DFT results

Compound	Symmetry	Case	Functional	Result
rhombohedral niobium(IV) sulfide	R3m	freestanding sheet, 2 monolayers	vdW-DF2	average DOS within approximately ±0.2 eV of the Fermi level 0.780 states/eV per atom
monoclinic Ni3La2Si2(001) slab	C2/m	slab thickness = 5.9 Å	WC	average DOS within approximately ±0.2 eV of the Fermi level 0.938 states/eV per atom
tetragonal CuCsF3(100) slab	P4/mbm	slab thickness = 9.7 Å	DFT (LDA)	average DOS within approximately ±0.2 eV of the Fermi level 0.226 states/eV per atom; spin polarization ratio near the Fermi energy 1.35 %; maximum atom-resolved spin moment 0.101 μB
tetragonal Co2YSi2(100) slab	I4/mmm	slab thickness = 7.7 Å	DFT-PBEsol	average DOS within approximately ±0.2 eV of the Fermi level 0.788 states/eV per atom